Hg<sub>3</sub>AsF<sub>6</sub> (2-1-11) (P-31m); r2SCAN+rVV10; surface energy: 0.38 J/m²
RuCu<sub>2</sub>Ga<sub>7</sub> (1 0 3) (P4/mnc); r²SCAN; surface energy: 1.06 J/m²
SmPtGa (1 0 0) (Pnma); r²SCAN; surface energy: 1.33 J/m²
VFe<sub>3</sub>Si<sub>2</sub> (10-14) (P-3m1); r²SCAN; surface energy: 2.12 J/m²
TiAsTe (Immm), (011) surface; r2SCAN+D4; surface energy: 0.52 J/m²
Sr<sub>7</sub>In<sub>3</sub>N<sub>2</sub> (1 0 0) (Cmmm); GGA-PBEsol; surface energy: 0.58 J/m²
Pd2ZrIn (Fm-3m), (111) surface; r²SCAN; surface energy: 1.56 J/m²
Pd<sub>13</sub>Ge<sub>2</sub> (2 1 2) (P-1); r2SCAN+rVV10; surface energy: 1.70 J/m²